Computed values

Calculations on BaSn2S3 in P21/m with r2SCAN+rVV10 and r2SCAN yield a ⟨ħω_LO⟩ of 26 meV. With r2SCAN+rVV10, we obtain for Ba4ZrSe6 in R-3c, #167 (at a temperature of 600 K) an ω at 50% κph accumulation (100 nm grains) of 40 cm⁻¹ and an ω at 90% κph accumulation (100 nm grains) of 122 cm⁻¹.